Simulation summary

| crystal | system | functional | remark | result |
|---|---|---|---|---|
| amorphous Si₃N₄, surface groups: 4.3 NH₂/nm² + 4.3 NH/nm² | reaction [C11H19O2]* + HfCp(NMe2)3 → NMe2* + [C11H19O2]Hf(C5H5)(NMe2)2 (HfCp(NMe2)3 = (cyclopentadienyl)tris(dimethylamido)hafnium) at a full inhibitor layer of 2,2,6,6-tetramethyl-3,5-heptanedione (enol) (bound by Hthd + NH2* → C11H19O2* + NH3; 1.7 per nm²), at a gas pressure of 10 Pa, in a 1.16 nm² simulation cell | transition-state theory on rev-vdW-DF2//r2SCAN+rVV10 | not checked against measurements; from a constrained structure, not a true saddle; its edge-sharing tetrahedra may be unusually reactive; one patch of a glass that a learned potential made; the slab has a lower form; with estimated vibrations | log10 of the rate constant of the reaction from the adsorbed state in s⁻¹ (250 °C) -63.0 |
| amorphous Al₂O₃ with 7.2 OH per 100 Å² of surface | reaction [C2H3O2]* + Ru(EtCp)2 → EtCp* + [C2H3O2]Ru(EtCp)* (Ru(EtCp)2 = bis(ethylcyclopentadienyl)ruthenium) at a full inhibitor layer of acetic acid (bound by AcOH + OH* → C2H3O2* + H2O; 5.4 per nm²), less one molecule per cell,, at a gas pressure of 10 Pa, in a 1.11 nm² simulation cell | transition-state theory on optB88-vdW//r2SCAN+rVV10 | not checked against measurements; from a constrained structure, not a true saddle; one patch of a glass that a learned potential made; the reference layer relaxed to a lower form; the slab has a lower form; with estimated vibrations | log10 of the rate constant of the reaction from the adsorbed state in s⁻¹ (250 °C) -28.6 |
| amorphous SiO₂ with 4.1 OH per 100 Å² of surface | reaction [C5H9O2]* + HfCl4 → Cl* + [C5H9O2]HfCl3 at a full inhibitor layer of pivalic acid (bound by tBuCOOH + OH* → C5H9O2* + H2O; 2.8 per nm²), less one molecule per cell,, at a gas pressure of 10 Pa, in a 1.45 nm² simulation cell | transition-state theory on optB88-vdW//r2SCAN+rVV10 | not checked against measurements; one patch of a glass that a learned potential made; the slab has a lower form; with estimated vibrations | log10 of the rate constant of the reaction from the adsorbed state in s⁻¹ (250 °C) -2.1 |
| clean Ru(0001) surface | reaction Hf(NEtMe)4 → Hf(NEtMe)3* + NEtMe* (Hf(NEtMe)4 = tetrakis(ethylmethylamido)hafnium) at a full inhibitor layer of (dimethylamino)trimethylsilane (bound by SiMe3(NMe2) → SiC5H14N* + ½ H2; 1.9 per nm²), at a gas pressure of 10 Pa, in a 1.57 nm² simulation cell | transition-state theory on optB88-vdW//r2SCAN+rVV10 | not checked against measurements; from a constrained structure, not a true saddle; the inhibitors move aside, over an unknown barrier; with estimated vibrations | log10 of the rate constant of the reaction from the adsorbed state in s⁻¹ (250 °C) -11.8 |
| clean W(110) surface | reaction MoCl5 → MoCl4* + Cl* at a full inhibitor layer of thiophene (bound by thiophene → C4H4S*; 2.7 per nm²), at a gas pressure of 10 Pa, in a 1.48 nm² simulation cell | transition-state theory on optB88-vdW//r2SCAN+rVV10 | not checked against measurements; from a constrained structure, not a true saddle; the adsorbed precursor is ionized, so this holds only at about one per cell; with estimated vibrations | log10 of the rate constant of the reaction from the adsorbed state in s⁻¹ (400 °C) 4.9 |
| amorphous HfO2 with 6.7 OH per nm² | reaction O-[C5H13O2Si]* + Hf(NEtMe)4 → O-Hf(NEtMe)3* + [C5H13O2Si]NEtMe* (Hf(NEtMe)4 = tetrakis(ethylmethylamido)hafnium) at a full inhibitor layer of trimethoxy(propyl)silane (bound by Si(nPr)(OMe)3 + H* → SiC5H13O2* + CH4O; 2.5 per nm²), less one molecule per cell,, 1.19 nm² cell, gas at 10 Pa | transition-state theory on optB88-vdW//r2SCAN+rVV10 | not checked against measurements; an unconfirmed saddle; crowded by its periodic images; one patch of a glass that a learned potential made; with estimated vibrations | log10 of the rate constant of the reaction from the adsorbed state in s⁻¹ (250 °C) -7.3 |
| bare Mo(110) | reaction Hacac → acac* + H* (by O-H scission; Hacac = acetylacetone (enol)), 1.12 nm² cell, gas at 10 Pa | transition-state theory on optB88-vdW//r2SCAN+rVV10 | r2SCAN+rVV10 missed its lab check on sticking probabilities; with estimated vibrations | log10 of the rate constant of the reaction from the adsorbed state in s⁻¹ (250 °C) 8.8 |